Computed values

crystal & space group & functional & remark & net moment [μB/atom] \\
\hline
YSiB & P6̄m2 & DFT-r2SCAN & - & 0.00 \\
DyCuOSe & P4/nmm & DFT-r2SCAN & 4f moments left out & 0.00 \\
cubic AlLiK₂F₆ & - & DFT-r2SCAN & - & 0.00 \\
Ga₅Au₃Sc₂ & Ibam & DFT-r2SCAN & - & 0.00 \\
Co₃ScB₂ & P6/mmm & DFT-r2SCAN & - & 0.00 \\
Zn₃PdHo₄ & P4/mmm & DFT-r2SCAN & 4f moments left out & 0.00 \\
Ba8La & I4/mmm & DFT-r2SCAN & - & 0.13 \\
bismuth sulphide & P2₁/c & r2SCAN+rVV10 & - & 0.00 \\